Computed values

At the r2SCAN+rVV10 level, C8H6Br2CdN4 (Cmcm) shows an electron effective mass parallel to the layers of 4.3 m_e, an electron effective mass mn* (density of states) of 8.0 m_e, a 300 K effective density of conduction-band states NC of 5.7e+20 cm⁻³, a splitting between the lowest and second-lowest conduction bands of 0.25 eV, an effective mass of holes of 1.6 m_e and a mh* (∥ layers) of 1.1 m_e. According to r2SCAN+rVV10, CmCl5 (P-1) has an electron effective mass parallel to the layers of 7.5 m_e, an electron effective mass mn* (density of states) of 9.5 m_e, a 300 K effective density of conduction-band states NC of 7.4e+20 cm⁻³, an energy of the next same-spin conduction band above the lowest conduction band of 0.00 eV, an effective mass of holes of 5.7 m_e and a mh* (∥ layers) of 4.6 m_e. According to DFT-r2SCAN, Pb(SH)2 (No. 6) has an electron effective mass parallel to the layers of 0.19 m_e, an electron effective mass mn* (density of states) of 0.46 m_e, a 300 K effective density of conduction-band states NC of 7.9e+18 cm⁻³, a splitting between the lowest and second-lowest conduction bands of 1.35 eV, an effective mass of holes of 0.48 m_e and a mh* (∥ layers) of 0.37 m_e. According to r2SCAN+rVV10, CuC3N7H4 (No. 2) has an electron effective mass parallel to the layers of 14 m_e, an electron effective mass mn* (density of states) of 12 m_e, a 300 K effective density of conduction-band states NC of 1e+21 cm⁻³, an energy of the next same-spin conduction band above the lowest conduction band of 0.00 eV, an effective mass of holes of 3.5 m_e and a mh* (∥ layers) of 6.2 m_e. At the r2SCAN+rVV10 level, IrI2Cl (No. 12) shows an electron effective mass parallel to the layers of 1.1 m_e, an electron effective mass mn* (density of states) of 1.7 m_e, a 300 K effective density of conduction-band states NC of 5.4e+19 cm⁻³, a splitting between the lowest and second-lowest conduction bands of 0.24 eV, an effective mass of holes of 2.5 m_e and a mh* (∥ layers) of 2.2 m_e. According to r2SCAN+U+rVV10, BaNiCl5 (No. 71) has an electron effective mass parallel to the layers of 1.6 m_e, an electron effective mass mn* (density of states) of 8.6 m_e, a 300 K effective density of conduction-band states NC of 6.3e+20 cm⁻³, an energy of the next same-spin conduction band above the lowest conduction band of 1.51 eV, an effective mass of holes of 1.9 m_e and a mh* (∥ layers) of 1.3 m_e. According to r2SCAN+rVV10, C14H14CoN2O8 (No. 2) has an electron effective mass parallel to the layers of 3.1 m_e, an electron effective mass mn* (density of states) of 4.0 m_e, a 300 K effective density of conduction-band states NC of 2e+20 cm⁻³, an energy of the next same-spin conduction band above the lowest conduction band of 0.23 eV, a DOS effective mass m*_DOS (holes) of 18 m_e and a hole effective density of states (Nv) at 300 K of 1.9e+21 cm⁻³. At the r2SCAN+rVV10 level, ZrSnS4 (Pmn21) shows an electron effective mass parallel to the layers of 0.35 m_e, an electron effective mass mn* (density of states) of 1.8 m_e, a 300 K effective density of conduction-band states NC of 6.1e+19 cm⁻³, a splitting between the lowest and second-lowest conduction bands of 0.00 eV, an effective mass of holes of 0.99 m_e and a mh* (∥ layers) of 3.9 m_e. At the r2SCAN+rVV10 level, NpSnBr5 (No. 11) shows an electron effective mass parallel to the layers of 25 m_e, an electron effective mass mn* (density of states) of 13 m_e, a 300 K effective density of conduction-band states NC of 1.2e+21 cm⁻³, an energy of the next same-spin conduction band above the lowest conduction band of 0.00 eV, an opposite-spin CB edge relative to the overall CB minimum of 0.11 eV and an effective mass of holes of 8.5 m_e. At the r2SCAN+rVV10 level, HfSe2S (P21/m) shows an electron effective mass parallel to the layers of 0.21 m_e, an electron effective mass mn* (density of states) of 1.5 m_e, a 300 K effective density of conduction-band states NC of 4.5e+19 cm⁻³, a splitting between the lowest and second-lowest conduction bands of 0.14 eV, an effective mass of holes of 1.1 m_e and a mh* (∥ layers) of 0.73 m_e. At the r2SCAN+U+rVV10 level, NiF4 (No. 12) shows an electron effective mass parallel to the layers of 3.7 m_e, an electron effective mass mn* (density of states) of 2.0 m_e, a 300 K effective density of conduction-band states NC of 6.9e+19 cm⁻³, an energy of the next same-spin conduction band above the lowest conduction band of 1.38 eV, an opposite-spin CB edge relative to the overall CB minimum of 0.03 eV and an effective mass of holes of 8.0 m_e. According to r2SCAN+rVV10, Tl2(HF2)F (Immm) has an electron effective mass parallel to the layers of 0.62 m_e, an electron effective mass mn* (density of states) of 0.87 m_e, a 300 K effective density of conduction-band states NC of 2e+19 cm⁻³, a splitting between the lowest and second-lowest conduction bands of 0.09 eV, an effective mass of holes of 1.7 m_e and a mh* (∥ layers) of 1.1 m_e.